Calculated properties

1. aqueous [Sn(NO3)(OH)(H2O)], roughly pyramidal, with the ion at the apex, singlet, ligand bound by 2 O; ligand, in any protonation state: nitrate: B3LYP-D4/C-PCM with 12 explicit outer waters (remark: a species may have a lower form) mean bond length from Sn to the ligand's O 2.617 Å, mean bond length from Sn to hydroxide 2.076 Å, mean bond length from Sn to water 2.263 Å, number of hydrogen bonds donated to the outer waters 3, number of hydrogen bonds accepted from the outer waters 3